Computed values

reaction in water with HF and SiF2(NH2)(N(SiH3)2) as reactants and SiF3(NH2) and SiH3(NHSiH3) as products, solutes in molecular (undissociated) form, 1 M in pure water, implicit solvation only by DLPNO-CCSD(T)/CBS//B3LYP-D4 plus ωB97M-V/SMD solvation (remark: checked against only a few measurements; the continuum hydrates HF too weakly) => ΔG at 25 °C -68.0 kJ/mol
SiO2-covered GaN(1-100), model's 2 N atoms bonded to three Ga and one H in the GaN in a stack by PBEsol on HSE06 geometries (remark: atoms' shifts narrowly missed their lab check; one small model of the interface) => mean initial-state N 1s binding energy shift relative to the average in the GaN interior 0.31 eV, minimum initial-state N 1s core-level shift relative to the mean line inside the GaN 0.29 eV, maximum initial-state N 1s binding energy shift relative to the average line inside the GaN 0.33 eV
InGaZnO4 (P2/m, #10), Ga-site Pt, Ga and Zn ordered in rows, charge 0, spin 1/2, about Cs symmetry, nucleus: In with 6 O at 2.14 to 2.23 Å, 3.64 Å from the atom with the most spin, mean of 2 alike by DD-PBE0 on HSE06 geometries (remark: the isotropic part lacks core polarization) => Fermi contact hyperfine parameter a of ¹¹⁵In -3.44 MHz, ¹¹⁵In anisotropic HF coupling A_aniso (A∥ = A_iso + 2A_aniso) 0.27 MHz
amorphous In-Ga-Zn oxide (In:Ga:Zn = 1:3:2), O atom (neighbours Zn at 1.93 Å (which has 4 O), In at 2.10 Å (5 O), In at 2.20 Å (6 O); 2.71 Å from the defect) at an O vacancy (charge +1; the missing O was bonded to 1 In, 1 Ga and 1 Zn; nearest metals In at 2.3 Å, Zn at 2.3 Å, Ga at 2.6 Å, Zn at 3.2 Å and Ga at 3.6 Å) by LAK on r2SCAN geometries (remark: not checked against measurements; a learned potential made the glass; it may ionize in a larger cell; this form is never the stable one in HSE06) => one-third of the trace of the ¹⁷O hyperfine tensor -59.9 MHz, ¹⁷O hyperfine tensor eigenvalue closest to zero -49.3 MHz, ¹⁷O HFC tensor principal value of intermediate magnitude -49.7 MHz, oxygen-17 principal hyperfine parameter A of largest magnitude -80.6 MHz
interstitial C at the asymmetric 61.9° grain boundary (1 -5 5)/(-7 -1 1) (Σ17) in bcc Mo, site ranked 48 of 64 from the most stable by a learned potential, 0.71 solute atoms per nm² by r²SCAN (remark: not checked against measurements) => energy of segregation from the most favorable bulk Mo site (negative for exothermic segregation) -0.47 eV
CoSi2 (Fm-3m, #225), free-standing 1.23 nm thick (111) film, atomic layers: 12, termination: Si on Co (both surfaces), as-cut outer layer spacing: 0.77 Å, adsorbate: F (ordered, top surface), coverage: 8.2 atoms/nm² by r²SCAN => relaxed interlayer distance between layers 1 and 2 from the top 0.764 Å, relaxed interlayer distance between layers 2 and 3 from the top 0.532 Å, relaxed interlayer distance between layers 3 and 4 from the top 1.695 Å
amorphous SiCN:H dielectric whose H atomic fraction is 39% (represented by Si36N22C28H54), reaction Si-C + CH3OH → Si-OCH3 + H-C of one molecule with one Si-C bond, reactant complex at a single typical site: bond length 1.9 Å, Si under attack with 1 N and 3 C neighbors, departing C with 1 H and 3 Si neighbors at 104°, 110° and 121° to the bond by r2SCAN+rVV10 (remark: the glass is a bond-switching model) => Bader charge on Si at the site of attack 2.82 e, AIM charge on the departing carbon atom -2.12 e, Bader effective charge of the O atom originating from the molecule -1.17 e, net Bader charge on the transferring H 0.60 e
one F atom filling a single Cu vacancy 1.0 Å beneath the Al-terminated (001) facet of CuAl2 (θ), F does not stay on-site when relaxed by rev-vdW-DF2 (remark: this method missed its lab check on pure metals) => formation energy of substitutional F on the Cu site relative to HF(g) − 1/2 H2(g) and Cu(s) -0.69 eV, ΔE_seg (this site minus the equivalent site at 3.5 Å depth) -1.40 eV